{"compound": "Nb6AlSiC4", "space_group": "P-6m2", "system": "point defect Pb_Al, on 1 of 4 sublattice sites", "method": "r²SCAN", "N(E) within ~0.4 eV of E_F [states/eV per atom]": 0.402}
{"compound": "W2MoCrN4", "space_group": "P-3m1", "method": "PBEsol", "remark": "doubtful", "N(E) within ~0.4 eV of E_F [states/eV per atom]": 0.504}
{"compound": "lutetium nickel borocarbide", "space_group": "I4/mmm", "system": "neutral point defect Vac_C, 30 atoms/cell", "method": "r²SCAN", "N(E) within ~0.4 eV of E_F [states/eV per atom]": 0.381}
{"compound": "MgAl2", "space_group": "Cmcm", "system": "neutral point defect Vac_Mg, 36 atoms/cell", "method": "PBE", "N(E) within ~0.4 eV of E_F [states/eV per atom]": 0.436}
{"compound": "NbMoS2Se2", "space_group": "P-6m2", "system": "point defect Sb_Mo, on 1 of 4 sublattice sites", "method": "optB88-vdW", "remark": "doubtful: the cells may differ in a second way, such as a distortion that only some of them made, so their differences needn't come from the stated change", "N(E) within ~0.4 eV of E_F [states/eV per atom]": 0.554}
{"compound": "WMoN", "space_group": "I-4m2", "system": "neutral point defect Mo_W, 30 atoms/cell", "method": "r²SCAN", "N(E) within ~0.4 eV of E_F [states/eV per atom]": 0.585}
{"compound": "Li2AuCd", "space_group": "Fm-3m", "method": "PBEsol", "N(E) within ~0.4 eV of E_F [states/eV per atom]": 0.288}
{"compound": "CuIr", "space_group": "P4/mmm", "method": "PBE", "N(E) within ~0.4 eV of E_F [states/eV per atom]": 1.373, "orientationally averaged unscreened plasma frequency [eV]": 7.376, "ω_p (basal plane) [eV]": 8.046, "c-axis Drude plasma frequency [eV]": 5.811, "⟨ρλ⟩ (orientational average) [10⁻¹⁶ Ω m²]": 4.463, "(ρλ)_ab [10⁻¹⁶ Ω m²]": 3.977}